First-principles data

atomic Cl adsorbed on fluorinated β-Ga2O3(010), with 2.9 terminal F and 8.7 bridging F per nm², 0.73 adsorbates per nm² | r2SCAN+rVV10 (remark: the surface is metastable, as it has a lower form) | E_def,surf: 0.32 eV | adsorbate-surface interaction energy E_int at the adsorbed geometry: -1.29 eV | dispersion component of the adsorption energy from the nonlocal correlation functional: -0.14 eV | change in zero-point energy upon adsorption: 0.03 eV | ω_max of the adsorbate (harmonic): 279 cm⁻¹
COS precursor or reactant on an unpassivated α-Al2O3(0001) surface, molecular adsorbate, areal density 0.73 nm⁻² | r2SCAN+rVV10 | E_def,surf: 2.36 eV | molecular deformation energy on adsorption: 2.34 eV | adsorbate-surface interaction energy E_int at the adsorbed geometry: -6.20 eV | dispersion component of the adsorption energy from the nonlocal correlation functional: -0.24 eV | change in zero-point energy upon adsorption: 0.08 eV | ω_max of the adsorbate (harmonic): 1575 cm⁻¹
AlHMe2 adsorbed on Si(100)-(2×1), with one OH and one H on each dimer, and every OH on the same side of the row, molecular adsorbate, areal density 0.85 nm⁻² | r2SCAN+rVV10 | E_def,surf: 0.19 eV | molecular deformation energy on adsorption: 0.29 eV | adsorbate-surface interaction energy E_int at the adsorbed geometry: -1.93 eV | dispersion component of the adsorption energy from the nonlocal correlation functional: -0.24 eV
atomic N adsorbed on fluorinated rutile SnO2(110), with 4.7 terminal F and 4.7 bridging F per nm², coverage 0.78 per nm² | r2SCAN+rVV10 (remark: at best metastable, as a reacted form is lower in r2SCAN+rVV10) | E_def,surf: 0.00 eV | adsorbate-surface interaction energy E_int at the adsorbed geometry: -0.11 eV | dispersion component of the adsorption energy from the nonlocal correlation functional: -0.07 eV | change in zero-point energy upon adsorption: 0.01 eV